Computed values

Crystal; Symmetry; Case; Functional; Result
AgPt; #187; -; SevenNet-0 (machine-learned potential); lowest optical phonon at the zone centre (negative if imaginary) 53.32 cm⁻¹
Ag₂WNbTa₂; #65; -; MACE-MPA-0 (machine-learned potential); lowest optical phonon at the zone centre (negative if imaginary) -26.81 cm⁻¹
SnSb₂Te₄; #166; -1% strain applied along the [11̄00] axis; r2SCAN+rVV10; lowest optical phonon at the zone centre (negative if imaginary) 33.22 cm⁻¹
In₄SbPBi₂; #82; biaxially strained by +3% in the (001) plane; MACE-MPA-0 (machine-learned potential); lowest optical phonon at the zone centre (negative if imaginary) 35.14 cm⁻¹
NbSr₂O₄; #139; -; HISS; lowest optical phonon at the zone centre (negative if imaginary) 93.48 cm⁻¹
WLuF₆; #225; -; SevenNet-0 (machine-learned potential); lowest optical phonon at the zone centre (negative if imaginary) -30.32 cm⁻¹
V₃P; #223; -; DFT-PBEsol; "lowest optical phonon at the zone centre (negative if imaginary) 232.4 cm⁻¹; electron-phonon coupling constant λ 0.294; electrons' mean free path at 300 K 5.144 nm"
HgPb₇Te₈; #47; -; DFT-PBEsol; lowest optical phonon at the zone centre (negative if imaginary) -31.44 cm⁻¹
Mg2Cu3S4Te; R3m; -1.5% uniaxial strain along [0001]; DFT-r2SCAN; lowest optical phonon at the zone centre (negative if imaginary) 15.32 cm⁻¹
ThCd₂S₄; #65; -; DFT-r2SCAN; lowest optical phonon at the zone centre (negative if imaginary) 22.45 cm⁻¹
WTaSe₃Te; #156; -; r2SCAN+D3(BJ); lowest optical phonon at the zone centre (negative if imaginary) 19.99 cm⁻¹
PbGe₄SiN₈; #160; -; PET-OMat-S (machine-learned potential); "lowest optical phonon at the zone centre (negative if imaginary) 86.43 cm⁻¹; mean lattice thermal conductivity at 300 K 8.832 W/(m K); lattice thermal conductivity across the c axis at 300 K 7.413 W/(m K); lattice thermal conductivity along the c axis at 300 K 11.67 W/(m K); mean lattice thermal conductivity at 300 K with a single isotope of each element 9.010 W/(m K)"
Ga₃NAs₂; #156; -; DFT-HSE06; lowest optical phonon at the zone centre (negative if imaginary) 57.86 cm⁻¹
MnPtNi₂; #123; keeping the Ni₂PtPd lattice; DFT-PBEsol; lowest optical phonon at the zone centre (negative if imaginary) 139.1 cm⁻¹
Ni2CuIn4; I4/mmm; -; DFT-PBEsol; "lowest optical phonon at the zone centre (negative if imaginary) 26.58 cm⁻¹; resistivity from phonons at 300 K (in the basal plane) 11.26 μΩ cm; resistivity from phonons at 300 K (along c) 12.90 μΩ cm; electron-phonon coupling constant λ 0.386; electrons' mean free path at 300 K 9.767 nm"
CuBC₄N₄ (copper(I) tetracyanoborate); #215; biaxially strained by -0.8% in the (001) plane; DFT-PBEsol; "lowest optical phonon at the zone centre (negative if imaginary) 87.50 cm⁻¹; mean electronic relative permittivity 3.271; long-wavelength refractive index (mean over directions) 1.808; birefringence (extraordinary less ordinary index) 0.017"